DFT results

Al2Ge2O7 [C2/c, No. 15] | strained cells' stresses (r2SCAN) | longitudinal (P-wave) modulus fed into AMSET: 211 GPa